DFT results

r2SCAN with HSE06 band edges predicts that Cu on Ce's site in ceria (CeO2) [Fm-3m] (remark: such peaks were too low in GaN; this method missed its lab check on levels) has an emission peak if radiative (electron capture at charge +2) of 1.37 eV.

r2SCAN with HSE06 band edges predicts that interstitial W in ZrSiO4 [I41/amd] (remark: a lower state may be missing; an unsure finite-size correction; such peaks were too low in GaN) has an emission peak if radiative (electron capture at charge +3) of 2.54 eV.

r2SCAN+rVV10 with HSE06 band edges predicts that a Fe interstitial (Fe_i) in wurtzite CdSe (remark: a lower state may be missing; such peaks were too low in GaN) has an emission peak if radiative (hole capture at charge +1) of 0.62 eV.

r2SCAN with HSE06 band edges predicts that a Se-for-O substitution (Se_O) in ferroelectric LiTaO3 (remark: such peaks were too low in GaN) has an emission peak if radiative (hole capture at charge 0) of 1.72 eV.

r2SCAN with HSE06 band edges gives a Ta-for-Ga substitution (Ta_Ga) in cubic Ga7AlAs8 [F-43m] (chemically ordered alloy, 4a site, 4 As neighbors, mean bond length 2.46 Å) (remark: such peaks were too low in GaN) an emission peak if radiative (electron capture at charge +1) of 0.79 eV.

r2SCAN with HSE06 band edges gives an Ir-for-Li substitution (Ir_Li) in ferroelectric LiNbO3 (remark: a charge may not be stable; such peaks were too low in GaN) an emission peak if radiative (electron capture at charge +3) of 2.04 eV.

r2SCAN+rVV10 with HSE06 band edges predicts that a Li-for-Mo substitution (Li_Mo) in 3R-MoS2 [R3m] (remark: such peaks were too low in GaN) has an emission peak if radiative (hole capture at charge -2) of 0.83 eV.

r2SCAN+rVV10 with HSE06 band edges predicts that a Pt-for-Cd substitution (Pt_Cd) in cubic Mg3CdTe4 [P-43m] (ordered alloy) (remark: such peaks were too low in GaN) has an emission peak if radiative (hole capture at charge -1) of 1.39 eV.